Simulation summary

At the vdW-DF3-opt2 level, a (001) slab of Mo (molybdenum) (roughly 8 Å in thickness, outermost Mo sites occupied by W) shows a density of states within about 0.2 eV of the Fermi energy of 0.913 states/eV per atom.
At the HSE06 level, Ta3Mo2Rh (Cmmm, #65) shows a density of states within about 0.2 eV of the Fermi energy of 0.310 states/eV per atom.
According to HISS, the (11-20) surface of CrTiSiN (R3m) (5.8 Å film) has a density of states within about 0.2 eV of the Fermi energy of 0.234 states/eV per atom, a spin polarisation in the vicinity of the Fermi level of 2.46 % and a maximum site-projected spin moment of 3.038 μ_B.
According to HSE03, MgAg2Cu (I4/mmm, #139) has a density of states within about 0.2 eV of the Fermi energy of 0.251 states/eV per atom and an average Fermi velocity of 14.17 10⁵ m/s.
According to PBEsol, the (0001) surface plane of D024 TiPt3 (P63/mmc, #194) (6.7 Å slab) has a density of states within about 0.2 eV of the Fermi energy of 0.690 states/eV per atom.
At the PBEsol level, the (10-11) surface plane of RhPt2Sn4 (R-3m, #166) (3.6 Å slab) (remark: doubtful: the k-mesh, or the interpolation on it, may be too coarse) shows a density of states within about 0.2 eV of the Fermi energy of 0.637 states/eV per atom.
At the HSE06 level, the (100) surface plane of CaRh2Al2 (P4/mbm, #127) (11.1 Å slab) shows a density of states within about 0.2 eV of the Fermi energy of 0.278 states/eV per atom.
According to r²SCAN, the (11-20) surface plane of CrIr2Pd (R-3m, #166) (5.4 Å slab) has a density of states within about 0.2 eV of the Fermi energy of 1.038 states/eV per atom.
According to PBEsol, the (100) surface plane of RhPt8Pd2 (C2/m, #12) (20.3 Å slab) has a density of states within about 0.2 eV of the Fermi energy of 1.799 states/eV per atom.
According to HSE06, the (100) surface plane of Y3Ni2Si2 (Immm, #71) (6.0 Å slab) has a density of states within about 0.2 eV of the Fermi energy of 0.557 states/eV per atom.
According to r²SCAN, Hf3Co2Zn3 (P-62m) has a density of states within about 0.2 eV of the Fermi energy of 0.654 states/eV per atom.
According to r²SCAN-L, HfCuSi2 (P4/nmm, #129) has a density of states within about 0.2 eV of the Fermi energy of 0.398 states/eV per atom.
According to r²SCAN, the (101) surface of LaSc5Al4 (P4/mmm) (13.2 Å film) has a density of states within about 0.2 eV of the Fermi energy of 0.817 states/eV per atom.
At the HSE06 level, the (110) surface plane of Sc6S5 (C2/m, #12) (10.3 Å slab) shows a density of states within about 0.2 eV of the Fermi energy of 0.406 states/eV per atom.
At the r²SCAN level, the (110) surface plane of MgHfPtPd (F-43m, #216) (6.8 Å slab) shows a density of states within about 0.2 eV of the Fermi energy of 0.606 states/eV per atom.
At the PBEsol level, the (100) surface of BaCo2Ga5 (Immm) (4.0 Å film) shows a density of states within about 0.2 eV of the Fermi energy of 0.609 states/eV per atom.
According to PBEsol+SOC, the (10-10) surface of Ti2Mn3Si (P63/mmc) (4.1 Å film) has a density of states within about 0.2 eV of the Fermi energy of 1.361 states/eV per atom, a maximum site-projected spin moment of 3.132 μ_B and a largest orbital moment magnitude on any atom of 0.015 μ_B.
According to HSE12s, the (110) surface plane of V5Cr3 (P4/mmm, #123) (4.1 Å slab) (remark: doubtful) has a density of states within about 0.2 eV of the Fermi energy of 0.976 states/eV per atom.
According to PBEsol, the (100) surface plane of NbRhNi (Amm2, #38) (17.3 Å slab) has a density of states within about 0.2 eV of the Fermi energy of 0.709 states/eV per atom.
At the PBEsol level, the (11-20) surface plane of Pt2AuZn7 (P3m1, #156) (4.3 Å slab) (remark: doubtful) shows a density of states within about 0.2 eV of the Fermi energy of 0.346 states/eV per atom.
According to optB88-vdW, CaScTaIr2 (I-4m2, #119) has a density of states within about 0.2 eV of the Fermi energy of 0.712 states/eV per atom.
According to r²SCAN, the (110) surface of La3GaO (P4/mmm) (8.0 Å film) has a density of states within about 0.2 eV of the Fermi energy of 0.699 states/eV per atom.
At the r²SCAN level, Sc2RuNi (P4/mmm) shows a density of states within about 0.2 eV of the Fermi energy of 0.382 states/eV per atom.
According to r²SCAN, a sheet of Ta2CrS6 (C2/m) (2 layers) has a density of states within about 0.2 eV of the Fermi energy of 0.266 states/eV per atom, a spin polarisation in the vicinity of the Fermi level of -48.04 % and a maximum site-projected spin moment of 2.654 μ_B.
At the PBEsol level, the (110) surface plane of Ru2PtNiAl4 (P4mm, #99) (4.3 Å slab) shows a density of states within about 0.2 eV of the Fermi energy of 0.968 states/eV per atom.
At the PBEsol level, the (11-20) surface plane of IrB3 (P-6m2, #187) (7.3 Å slab) shows a density of states within about 0.2 eV of the Fermi energy of 0.427 states/eV per atom.
According to r²SCAN, a (101) slab of PtAl4Ge (approximately 14 Å thick, indexed in the ordered unit cell, with Tl on the outermost Al sites) has a density of states within about 0.2 eV of the Fermi energy of 0.203 states/eV per atom.
At the PBEsol level, the (101) surface plane of CuSn4 (P4/nbm, #125) (6.4 Å slab) shows a density of states within about 0.2 eV of the Fermi energy of 0.431 states/eV per atom.
At the HSE06 level, the (0001) surface plane of Fe7Co2 (P-3m1, #164) (14.6 Å slab) (remark: doubtful: the cells may be in different spin or electronic states, so their differences needn't come from the stated change) shows a density of states within about 0.2 eV of the Fermi energy of 0.315 states/eV per atom, a spin polarisation in the vicinity of the Fermi level of -16.40 % and a maximum site-projected spin moment of 3.163 μ_B.
At the LDA level, the (001) surface of Pt5PdCu6 (P2/m) (6.5 Å film) shows a density of states within about 0.2 eV of the Fermi energy of 1.012 states/eV per atom.
At the HISS level, FePt4 (I4/m, #87) (remark: doubtful: the cells may be in different spin or electronic states, so their differences needn't come from the stated change) shows a density of states within about 0.2 eV of the Fermi energy of 0.393 states/eV per atom, a spin polarisation in the vicinity of the Fermi level of -29.10 % and a maximum site-projected spin moment of 3.590 μ_B.
According to LDA, Hf5MnRh4 (P4/mmm, #123) (remark: doubtful) has a density of states within about 0.2 eV of the Fermi energy of 0.764 states/eV per atom.